DFT results

Crystal  Symmetry  Functional  Volume per atom [A^3/atom]
Na$_{3}$WCl$_{6}$  P-31c  DFT (r2SCAN)  24.9
ScIrAl  Pnma  DFT (r2SCAN)  17.0